Calculated properties

According to TASK, the F-decorated V_P near the In-terminated interface of Al2O3 on InP(001) (depth 2.0 Å in InP from interface 1, upper cation-terminated InP(001)/Al2O3 interface) (remark: one site in one model; shallow levels aren't counted; includes a wider rearrangement of the stack; its depth differs with its charge) has a most stable defect charge state with the Fermi energy at the valence-band maximum of InP of 2 e and a stable charge q at the InP conduction-band edge Fermi level position of -2 e.